Calculated properties

MnAg₂AuS₄ (No. 121), biaxially strained by -0.5% in the (001) plane | DFT-r2SCAN | lowest optical phonon at the zone centre (negative if imaginary): -45.02 cm⁻¹